First-principles data

formula; space group; system; functional; remark; result
SrAgP; P63/mmc, no. 194; interstitial phosphorus, at the defect's most favorable μ limit; r2SCAN with HSE06 band edges; further charges may be stable; "E_form at the VBM (q = 0) 1.50 eV; E_form at the VBM (q = -1) 1.50 eV; E_form at the VBM (q = -2) 2.53 eV; E_form at the VBM (q = -3) 3.45 eV"
Cd2OSe; I-42d; F on Se's site, in the growth that favours it most; r2SCAN with HSE06 band edges; Its formation energy is below zero at every Fermi level, so either the crystal takes up this defect in bulk, or a competing phase that would limit it isn't listed; "E_form at the VBM (q = +1) -0.96 eV; E_form at the VBM (q = 0) -0.13 eV"
Fe2NiPd (100) surface; P4/mmm, no. 123; outermost layer FeNi, subsurface FePd; r²SCAN; -; electron work function 4.49 eV
HgCdTe2 (100) surface; P-4m2, no. 115; outermost layer a half-occupied layer of HgTe, subsurface CdTe; r2SCAN+rVV10; -; "displacement of surface mercury atoms away from the middle of the slab -0.64 Å; displacement of surface tellurium atoms away from the middle of the slab 0.18 Å"
rock-salt SrSe; Fm-3m; interstitial Se, in the growth that favours it most; r2SCAN+rVV10 with HSE06 band edges; -; formation energy (EF = Eg/2) 1.88 eV
LiGe2N3; Cmc21; (110) surface, ending in LiGeN over N, from the bulk band edges; HSE06; -; electron affinity χ 2.14 eV
Sr2TaO3N; Cmcm, no. 63; neutral vacancy on the tantalum sublattice, Ta-rich regime; r²SCAN; -; ΔEf 10.01 eV
Sr6YAl(BO3)6; R-3, no. 148; silicon at the boron position, at the defect's most favorable μ limit; r2SCAN with HSE06 band edges; -; formation energy (EF = Eg/2) 0.80 eV
HfMnSb2; P-3m1; (0001) surface, ending in half a plane of Mn over Sb; r²SCAN; -; displacement of surface manganese atoms away from the middle of the slab -0.34 Å
Cu6NbVTe8; P-42m; Cu vacancy, site 2f at 0.5 0 0.5, in the growth that favours it most; r2SCAN+rVV10 with HSE06 band edges; -; formation energy (EF = Eg/2) 0.48 eV
Rb2NaHoF6; I4/m, no. 87; neodymium at the sodium position, at the defect's most favorable μ limit; r2SCAN with HSE06 band edges; -; formation energy (EF = Eg/2) -3.76 eV
ScInSi2O7; C2/m, no. 12; chemically disordered alloy; r²SCAN; -; mean atomic volume 11.8 A^3/atom
La5O2NS4; C2/m, no. 12; -; r²SCAN; -; "La–N nearest-neighbor distance 2.35 Å; La–O nearest-neighbor distance 2.37 Å; La–S nearest-neighbor distance 2.82 Å"
BaGa(BO3)F2; P63/m, no. 176; vacancy on the gallium sublattice; r2SCAN with HSE06 band edges; -; "number of unpaired spins in charge state +3 0.00; number of unpaired spins in charge state +2 1; number of unpaired spins in charge state +1 2; number of unpaired spins in charge state -1 2; number of unpaired spins in charge state -2 1; number of unpaired spins in charge state -3 0.00"
BaTe2F10; C2/c, no. 15; vacancy on the fluorine sublattice, 8f site, fractional coordinates 0.17, 0.1, 0.46; r2SCAN+rVV10 with HSE06 band edges; further charges may be stable; "zero-phonon line energy E_ZPL for capture of a hole by the defect with charge -1 3.88 eV; relaxation energy for hole capture in charge state -1 1.34 eV; mean energy of the phonons coupled to hole capture by a centre of charge -1 43 meV; Huang–Rhys factor (lower bound) for hole capture in the -1 charge state 31.0; classical hole capture barrier from the configuration coordinate diagram (initial charge -1) 1.21 eV; PL band maximum ħω_max for radiative capture of a VBM hole in charge state -1 2.54 eV"
2H-molybdenum(IV) sulfide; P63/mmc, no. 194; pair made of oxygen at the sulfur position and titanium at the molybdenum position; HSE06; -; "M_tot (q = 0) 0 μB; M_tot (q = -1) 1 μB; M_tot (q = -2) 0 μB"
BaYCuS3; Cmcm, no. 63; (Ba_Y + Y_Ba) defect complex, charge: 0; r²SCAN; -; site-exchange energy for two neighboring atoms 2.67 eV
V2P (divanadium phosphide); Pnma, no. 62; (210) surface plane, outermost layer P, subsurface V; r²SCAN; -; direction-averaged surface stress (tensile positive) 2.6 N/m
LaZnPO; P4/nmm, no. 129; magnesium at the lanthanum position; HSE06; -; "E(0/1−) - E_VBM 0.02 eV; E_CBM - E(0/1−) 1.42 eV"
Bi2RuO6; C2/m; -; r²SCAN; -; heat of formation -1.17 eV per atom
Y2O2(SO4) (yttrium oxysulphate); C2/c, no. 15; (20-1) surface plane, outermost layer 2 O, subsurface O, from the bulk band edges; HSE06; -; electron affinity χ 0.86 eV
Ag2Nb4O11 (01-12) surface; R-3c, no. 167; outermost layer 0.5 O (out of AgO), subsurface a half-occupied layer of NbO, AgO0.5 (out of AgO) and O; r²SCAN; -; "height of occupied surface states above the valence-band maximum (VBM) 0.18 eV; direction-averaged surface stress (tensile positive) 0.2 N/m"
cubic boron nitride; -; pair made of beryllium at the boron position and magnesium at the boron position; PBE0; -; "pair binding energy for Be_B[1−] + Mg_B[1+] → (Be_B-Mg_B)[0] (energy released on pairing) 0.98 eV; pair binding energy for Be_B[1−] + Mg_B[0] → (Be_B-Mg_B)[1−] (energy released on pairing) 0.48 eV; pair binding energy for Be_B[1−] + Mg_B[1−] → (Be_B-Mg_B)[2−] (energy released on pairing) -0.76 eV"
scheelite calcium tungsten oxide (112) surface; -; outermost layer O, subsurface O; r²SCAN; -; "height of occupied surface states above the valence-band maximum (VBM) 0.28 eV; direction-averaged surface stress (tensile positive) 0.7 N/m"